Calculated properties

V3Mo in Fm-3m by DFT-PBEsol (remark: without LO-TO splitting) → maximum zone-center phonon frequency (no LO-TO splitting) 290 cm-1
LaYAl2O6 in Imm2 by DFT-PBEsol (remark: without LO-TO splitting) → maximum zone-center phonon frequency (no LO-TO splitting) 750 cm-1